Within PBEsol+D3(BJ), the (010) surface of SnGe2N4 (P21/m) (8.0 Å film) (remark: doubtful: it includes the strain energy of another functional's geometry) is found to have a γ$_{surf}$ of 2.1 J/m2. the RuWO$_4$ (001) surface (P$\bar{4}$2$_1$m) (d$_{slab}$ = 11.3 Å) was studied in PBEsol, where its γ$_{surf}$ equals 1.9 J/m2. Within PBE, the Pb$_3$Se$_2$Te (010) surface (P2$_1$/m) (d$_{slab}$ = 4.4 Å) (remark: doubtful: it includes the strain energy of another functional's geometry) is found to have a γ$_{surf}$ of 0.2 J/m2. Within PET-OMat-S (machine-learned potential), the chalcopyrite GaCuS$_2$ (110) surface (d$_{slab}$ = 11.3 Å) is found to have a γ$_{surf}$ of 0.4 J/m2.